Calculated properties

crystal  space group  system  functional  remark  surface energy σ [J/m2]
GaBP2  P3m1  (11-20)-oriented surface, 8.7 Å thick film  PET-OMat-S+D3(BJ) (machine-learned potential)  -  0.7
MgRuIrGe  F-43m  (110)-oriented surface, 8.5 Å thick film  MS1  doubtful: it includes the strain energy of another functional's geometry  1.9
Nb2MoCo  Fm-3m  (110) surface, 4.4 Å film  optPBE-vdW  doubtful: it includes the strain energy of another functional's geometry  2.4
Ruddlesden-Popper Sr3Fe2O6  I4/mmm  (101) surface, 7.5 Å film  GGA-PBEsol  not the ground state  0.8
Ta3W3Mo  R3m  (11-20) surface, 11.3 Å film  HSEsol  doubtful: it includes the strain energy of another functional's geometry  3.4
ScNiSn  P-62m  (10-10)-oriented surface, 6.2 Å thick film  MACE-MPA-0 (machine-learned potential)  -  1.4
Ag3Cu  P4/nmm  (100)-oriented surface, 5.7 Å thick film  r²SCAN+D3(BJ)-ATM  -  1.4
KLiPdCl6  P312  (11-20) surface, 6.3 Å film  GGA-PBEsol  -  0.2
LiBiF4  I41/a  (101)-oriented surface, 14.3 Å thick film  GGA-PBEsol  -  0.6
KTlCdSnTe4  I222  (010)-oriented surface, 4.2 Å thick film  r²SCAN  -  0.2
Zr2Ir  I4/mcm  (101) surface, 8.5 Å film  PET-OMat-S (machine-learned potential)  -  1.7
TiV2WN2  Imm2  (100)-oriented surface, 5.9 Å thick film  HSE12  doubtful: it includes the strain energy of another functional's geometry  2.2
MgSc2B6  P6/mmm  (10-10) surface, 9.3 Å film  PET-OMat-S (machine-learned potential)  -  2.8
Hf4CN  I41md  (110)-oriented surface, 8.0 Å thick film  vdW-DF2  doubtful: it includes the strain energy of another functional's geometry  2.0
ScHfAg4  P4/mmm  (101)-oriented surface, 13.0 Å thick film  r²SCAN+SOC  doubtful: it includes the strain energy of another functional's geometry  1.8
ThRuSi3  I4mm  (100) surface, 8.4 Å film  GGA-PBEsol  -  1.7